Simulation summary

gas-phase ligand-exchange reaction MoO2F2 + TiCl4 → MoO2ClF + TiCl3F
functional: CCSD(T)//ωB97X-D3(BJ)
remark: not checked against measurements; DFT didn't confirm the whole path; a lower saddle may exist; its basis overbinds saddles with such heavy atoms, so the barrier is probably too low
enthalpy change at 298 K from the separated reactants to the singlet activated complex of step 2 of 2: -28.0 kJ mol⁻¹

the gas-phase ligand exchange Pt(CH2CHCH2)2 + SiCl(CH3)3 → Pt(CH2CHCH2)Cl + Si(CH2CHCH2)(CH3)3
functional: PBE0-D3(BJ)//ωB97X-D3(BJ)
remark: not checked against measurements; part of the path wasn't followed, so the barrier may be higher
enthalpy change at 298 K from the separated reactants to the singlet activated complex of step 1 of 2: 92.0 kJ mol⁻¹

gas-phase reaction W(NH2)2Cl4 + NH3 → W(NH2)3Cl3 + HCl
functional: r2SCAN-D4//ωB97X-D3(BJ)
remark: the same calculation in ωB97M-V missed its lab check on activation energies
enthalpy change at 298 K from the separated reactants to the singlet activated complex of step 1 of 2: 18.6 kJ mol⁻¹

gas-phase oxidative-addition pathway from MoI4 + N2H4 to Mo(NH2)2I4
functional: PBE0-D3(BJ)//ωB97X-D3(BJ)
remark: the same calculation in ωB97M-V missed its lab check on activation energies; a lower saddle may exist
relative enthalpy of the triplet transition state for step 1 of 2 at 298 K (separated reactants = 0): -61.6 kJ mol⁻¹